ωB97X-D3(BJ) run on initial complex of IrH2F4 with SiH4 on the gas-phase ligand-exchange pathway to IrH3F3 + SiH3F, doublet finished: length of the additional F-Si bond between the two reactants = 2.13 angstrom, order of the additional fluorine-silicon bond between the two reacting species from Mayer analysis = 0.35, sum of Hirshfeld atomic charges Σq over the fragment from reactant 1 = -0.16 e, total spin population on the atoms of the first reactant = 0.05